L12 PdFe<sub>3</sub> by r2SCAN+rVV10 => near-Fermi-level density of states (DOS, window half-width ≈ 0.2 eV) 0.949 states/eV per atom, average v<sub>F</sub> 3.235 10⁵ m/s, spin polarisation in the vicinity of the Fermi level -73.71 %, max. atomic spin moment m<sub>s</sub> 3.075 Bohr magnetons
MnBiFe2O6 (R3) by PBEsol (remark: not the ground state) => near-Fermi-level density of states (DOS, window half-width ≈ 0.2 eV) 0.563 states/eV per atom, spin polarisation in the vicinity of the Fermi level -88.35 %, max. atomic spin moment m<sub>s</sub> 3.808 Bohr magnetons